Computed values

With PBEsol, we obtain for Mo2Si6W [No. 21] a unit-cell parameter a of 4.579 angstrom, a cell parameter along the b axis of 7.925 angstrom, a c lattice constant of 6.581 angstrom, a crystallographic density Dx of 7.568 g/cc, a ⟨dNN⟩ of 2.553 angstrom and a minimum distance from Mo to its nearest neighbors of 2.562 angstrom. With PBE+D3(BJ), we obtain for ordered WSe0.5Te1.5 [No. 156] a unit-cell parameter a of 3.443 angstrom, a c lattice constant of 13.50 angstrom, a crystallographic density Dx of 9.942 g/cc, a ⟨dNN⟩ of 2.665 angstrom, a minimum distance from Te to its nearest neighbors of 2.714 angstrom and a first-shell Te bond distance (max.) of 2.724 angstrom. With PBE, we obtain for Cr4Ge2Y [No. 136] a unit-cell parameter a of 7.222 angstrom and a c lattice constant of 4.133 angstrom. Calculations on HfO8Sn3 [No. 21] with r2SCAN yield a unit-cell parameter a of 5.637 angstrom, a cell parameter along the b axis of 10.39 angstrom, a c lattice constant of 5.636 angstrom, a crystallographic density Dx of 6.669 g/cc, a ⟨dNN⟩ of 2.052 angstrom and a minimum distance from Hf to its nearest neighbors of 2.051 angstrom. With PBEsol, we obtain for P2PbRu [No. 160] (at 2 GPa) a unit-cell parameter a of 3.838 angstrom, a c lattice constant of 20.19 angstrom, a crystallographic density Dx of 7.158 g/cc, a ⟨dNN⟩ of 2.328 angstrom, a minimum distance from P to its nearest neighbors of 2.218 angstrom and a first-shell P bond distance (max.) of 2.255 angstrom. With PBE, we obtain for Ge2PbSi [No. 160] a unit-cell parameter a of 4.227 angstrom, a c lattice constant of 21.12 angstrom, a crystallographic density Dx of 5.802 g/cc, a ⟨dNN⟩ of 2.517 angstrom, a minimum distance from Ge to its nearest neighbors of 2.418 angstrom and a first-shell Ge bond distance (max.) of 2.778 angstrom. Calculations on AlO4P [No. 4] (+3% (010) biaxial strain) with PBE yield a unit-cell parameter a of 5.239 angstrom, a cell parameter along the b axis of 8.490 angstrom, a c lattice constant of 5.317 angstrom, a crystallographic density Dx of 1.967 g/cc, a ⟨dNN⟩ of 1.572 angstrom and a minimum distance from Al to its nearest neighbors of 1.744 angstrom. In the lab, unstrained AlO4P (phase not stated) shows a density of 2.6 g/cm³ (298 K). With PBEsol, we obtain for ordered InTe0.6S0.4 [No. 139] a unit-cell parameter a of 4.230 angstrom, a c lattice constant of 29.68 angstrom, a crystallographic density Dx of 6.383 g/cc and a ⟨dNN⟩ of 2.844 angstrom.